1. AlMg₂Pd₂ (space group #71), +1% [001] uniaxial strain: EAM (force field) (remark: doubtful: it relaxed to a cell whose proportions differ from the given one's by over 8%) E(ε) − E(0) 0.353 meV per atom, uniaxial normal stress (compression negative) 0.595 GPa
2. FeSi2 (space group Fm-3m), +3.6% biaxial strain in the (001) plane, other dimensions held: PET-OMat-S (machine-learned potential) E(ε) − E(0) 31.29 meV per atom, average in-plane stress (tensile positive) 10.33 GPa
3. Ba2GaNbO6 (space group Fm-3m), -1.5% biaxial strain in the (111) plane: r²SCAN+D3(BJ)-ATM E(ε) − E(0) 7.055 meV per atom, average in-plane stress (tensile positive) -5.915 GPa
4. FeSbV (space group #194), +1.5% [1-100] uniaxial strain: SevenNet-0 (machine-learned potential) (remark: doubtful: the cells may differ in a second way, such as a distortion that only some of them made, so their differences needn't come from the stated change) E(ε) − E(0) -5.948 meV per atom, uniaxial normal stress (compression negative) -5.458 GPa
5. GeLa₂MoO₈ (space group #82), ε_biax = +2.4% in the (001) plane, all other strains zero: r2SCAN E(ε) − E(0) 14.68 meV per atom, average in-plane stress (tensile positive) 6.755 GPa
6. HfN₂STi (space group #107), (001)-plane biaxial strain: -1%: MS0 E(ε) − E(0) 3.118 meV per atom, average in-plane stress (tensile positive) -2.367 GPa
7. BrClCuLi₄N (space group #44), (010)-plane biaxial strain: +1%: PBEsol E(ε) − E(0) 1.150 meV per atom, average in-plane stress (tensile positive) 1.127 GPa
8. Pd₂Si₃ (space group #194), +1.2% [0001] uniaxial strain: PET-OMat-S (machine-learned potential) E(ε) − E(0) 1.096 meV per atom, uniaxial normal stress (compression negative) 1.790 GPa
9. beta-cristobalite silicon dioxide (space group #122), (110)-plane biaxial strain: +3%: MACE-MPA-0 (machine-learned potential) E(ε) − E(0) 7.572 meV per atom, average in-plane stress (tensile positive) 2.513 GPa
10. wurtzite InN (space group P63mc), -3% biaxial strain in the (10-10) plane: PET-OMAD-S (machine-learned potential) E(ε) − E(0) 18.38 meV per atom, average in-plane stress (tensile positive) -6.433 GPa
11. GePtZr (space group #216), ε_biax = -4.5% in the (001) plane, all other strains zero: r²SCAN-L E(ε) − E(0) 94.25 meV per atom, average in-plane stress (tensile positive) -18.30 GPa
12. CsCuK₄O₂Se (space group #123), +0.75% [001] uniaxial strain: r2SCAN E(ε) − E(0) 0.271 meV per atom, uniaxial normal stress (compression negative) 0.391 GPa
13. B19 MoRh (space group #51), +2.4% strain along [010], no Poisson relaxation: HISS (remark: doubtful) E(ε) − E(0) 14.68 meV per atom
14. Al₃As₄B₃Sb₂ (space group #156), (0001)-plane biaxial strain: -0.75%: r²SCAN+SOC E(ε) − E(0) 1.289 meV per atom, average in-plane stress (tensile positive) -1.399 GPa
15. wurtzite GaP (space group P63mc), +0.5% biaxial strain in the (11-20) plane: PET-OMAD-S (machine-learned potential) E(ε) − E(0) 0.545 meV per atom, average in-plane stress (tensile positive) 0.832 GPa
16. Al₂O₆SnZn (space group #164), ε_biax = +2.4% in the (0001) plane, all other strains zero: rev-vdW-DF2 E(ε) − E(0) 14.58 meV per atom, average in-plane stress (tensile positive) 8.505 GPa
17. Li₇O₆Ta (space group #146), (0001)-plane biaxial strain: -1.2%: LDA E(ε) − E(0) 1.571 meV per atom, average in-plane stress (tensile positive) -2.395 GPa
18. LaCoH6 (space group R-3m), -0.5% biaxial strain in the (0001) plane: PBEsol E(ε) − E(0) 0.291 meV per atom, average in-plane stress (tensile positive) -0.900 GPa
19. WAlO4 (space group C2/m), +1% biaxial strain in the (010) plane, other dimensions held: PBEsol E(ε) − E(0) 3.565 meV per atom, average in-plane stress (tensile positive) 5.637 GPa
20. perovskite gadolinium scandate, +3% strain along [100], no Poisson relaxation: PBEsol (remark: doubtful) E(ε) − E(0) 10.67 meV per atom
21. SrZrO3 (space group Pnma), +4.5% shear strain between [010] and [100]: r²SCAN+D3(BJ) E(ε) − E(0) 8.269 meV per atom, shearing stress (τ) 4.270 GPa
22. Al₄As₄Ga₂NP (space group #8), strained +1.5% in shear between [001] and [010]: PBEsol E(ε) − E(0) 0.700 meV per atom, shearing stress (τ) 0.752 GPa
23. CuNiO2 (space group C2/m), -0.5% biaxial strain in the (001) plane: PET-OMat-S (machine-learned potential) E(ε) − E(0) 0.429 meV per atom, average in-plane stress (tensile positive) -1.364 GPa
24. 2H-zinc sulphide, +2.4% strain along [11-20], no Poisson relaxation: LDA E(ε) − E(0) 4.418 meV per atom, uniaxial normal stress (compression negative) 3.021 GPa